DFT (r2SCAN) gives orthorhombic Mn3 Pd2 (space group Immm) an E_form of -0.41 eV atom⁻¹.
DFT (r2SCAN) predicts that monoclinic Ba1 Cu1 O3 Y1 (space group C2/c) has an E_form of -2.66 eV atom⁻¹.
DFT-PBEsol gives orthorhombic Co7 Ir1 Mg4 Y4 (space group Cmm2) an E_form of -0.15 eV atom⁻¹.
DFT (r2SCAN) gives monoclinic Ge1 Hf1 O6 Zn2 (space group C2/m) an E_form of -2.34 eV atom⁻¹.
DFT (r2SCAN) predicts that cubic Fe2 Ir1 Ru3 Sn2 (space group Pn-3m) has an E_form of -0.14 eV atom⁻¹.
DFT (r2SCAN) gives orthorhombic B6 Ta4 Ti1 (space group Cmmm) an E_form of -0.94 eV atom⁻¹.
r²SCAN+U gives monoclinic Cu1 Fe8 O16 Zn3 (space group C2) an E_form of -1.63 eV atom⁻¹.
hybrid DFT (HSE06) gives monoclinic Ir1 Lu1 O4 (space group P21/c) an E_form of -1.89 eV atom⁻¹.
hybrid DFT (HSE06) predicts that Ca2PtIrF8 (space group C2/m) has an E_form of -2.58 eV atom⁻¹.
r²SCAN+U gives Mg7Mn2V3O12 (space group P-1) an E_form of -2.63 eV atom⁻¹.
DFT (r2SCAN) gives CaGa2WTe6 (space group P-1) an E_form of -0.56 eV atom⁻¹.
DFT (r2SCAN) gives hexagonal Ca1 Sn8 (space group P63/mmc) an E_form of -0.10 eV atom⁻¹.
DFT (r2SCAN) predicts that hexagonal Al1 C5 Mn2 Ti4 (space group P63/mmc) has an E_form of -0.72 eV atom⁻¹.
r²SCAN+rVV10 predicts that monoclinic Bi2 Hf2 Si3 (space group Pm) has an E_form of -0.42 eV atom⁻¹.
DFT (r2SCAN) predicts that monoclinic Ba3 Bi4 Pt1 Sc1 (space group Cm) (non-spin-polarized) has an E_form of -1.00 eV atom⁻¹.
r²SCAN+rVV10 gives trigonal In1 Pa2 S6 (space group P-3) an E_form of -1.55 eV atom⁻¹.
DFT (r2SCAN) gives cubic Cu6 In1 (space group Fm-3m) an E_form of 0.19 eV atom⁻¹.
DFT (r2SCAN) predicts that Zr2CrAg (space group P4/nmm) has an E_form of -0.04 eV atom⁻¹.
hybrid DFT (HSE06) predicts that orthorhombic Hg1 Nb2 O7 Sr1 (space group Imma) has an E_form of -2.48 eV atom⁻¹.
DFT (r2SCAN) gives tetragonal C5 Co2 Ga1 Ti5 (space group P4/mmm) an E_form of -0.74 eV atom⁻¹.
DFT (r2SCAN) predicts that orthorhombic B2 Be15 C6 Si1 (space group Imm2) has an E_form of -0.17 eV atom⁻¹.
r²SCAN+rVV10 predicts that SnP2S7 (space group C2/c) has an E_form of -0.32 eV atom⁻¹.
DFT (r2SCAN) predicts that YMo (space group P21/c) has an E_form of 0.10 eV atom⁻¹.
DFT (r2SCAN) predicts that tetragonal Mn2 Si1 Ti1 (space group I4/mmm) has an E_form of -0.40 eV atom⁻¹.